MgNi2TaO6 in R3; DFT (r2SCAN); density of states N(E) averaged over approximately EF ± 0.2 eV 0.215 states/eV per atom; spin polarisation in the vicinity of the Fermi level 100 %; largest atomic spin magnetic moment 1.332 μ_B
MoZrS4 in C2/m; rev-vdW-DF2; density of states N(E) averaged over approximately EF ± 0.2 eV 0.616 states/eV per atom; Voigt–Reuss–Hill shear modulus 32.35 GPa; E_VRH 78.15 GPa; VRH Poisson's ratio 0.208
Cu5AgNi in R3m; DFT (r2SCAN); density of states N(E) averaged over approximately EF ± 0.2 eV 0.422 states/eV per atom
Al3Ni4La2Si in P-4m2; rVV10; density of states N(E) averaged over approximately EF ± 0.2 eV 0.747 states/eV per atom
TaBiPb2O6 in P4/mmm, pressure: 4 GPa; DFT (r2SCAN); density of states N(E) averaged over approximately EF ± 0.2 eV 0.180 states/eV per atom
CoMoTa in I4mm; PBEsol+SOC; density of states N(E) averaged over approximately EF ± 0.2 eV 1.296 states/eV per atom; largest atomic spin magnetic moment 1.053 μ_B; largest single-atom μ_orb (magnitude) 0.084 μ_B
Sb2AsTe in R-3m, on the lattice of Bi2AsTe; hybrid DFT (HSE06) (remark: doubtful); density of states N(E) averaged over approximately EF ± 0.2 eV 0.582 states/eV per atom; average electron speed at the Fermi level 10.16 10⁵ m/s
Sn2Pt2Mg3 in R-3m; optPBE-vdW; density of states N(E) averaged over approximately EF ± 0.2 eV 0.293 states/eV per atom